Computed values

Compound; Space group; Case; Theory; Result; lab value
orthorhombic GaN; Cmc2_1, orthorhombic; C substitutional on N, 25% C doping, +1.2% biaxial strain in the (11-20) plane; DFT (LDA); "calculated largest gap near EF 0.980 eV; calculated highest occupied to lowest unoccupied eigenvalue gap 0.000 eV"; undoped GaN (P63mc): band gap 3.44 eV (direct)
orthorhombic CoPtGeSi; Pmn2_1, orthorhombic; (100) surface plane, 7.0 Å thin film; MACE-MPA-0 (machine-learned potential); surface formation energy 1.59 J/m2; -